First-principles data

Hf2AlC [R3m] / PET-OMAD-S (machine-learned potential) / polycrystalline shear modulus in the Voigt-Reuss-Hill approximation: 82.92 GPa / E<sub>VRH</sub>: 203.8 GPa / c<sub>11</sub>: 244.8 GPa / c<sub>12</sub>: 71.94 GPa / c<sub>13</sub>: 66.70 GPa / c<sub>33</sub>: 229.4 GPa
monoclinic Y<sub>6</sub>Si<sub>3</sub>Te<sub>2</sub>S [C2/m] / HSE06 hybrid DFT / E<sub>f</sub>: -1.33 eV/atom